DFT results

compound; space group; system; theory; adsorption energy of CO by r2SCAN [eV]
Ta2In2C; P63/mmc; (0001) face, slab: large; r2SCAN; -0.44
Sc2Ru3Sn2; I4/mmm; (001) face, slab: large; r2SCAN; -0.17